{"formula": "MoPd", "sg": "Pmma, #51", "xc": "r²SCAN", "magnetic moment per atom [Bohr magnetons per atom]": 0.00}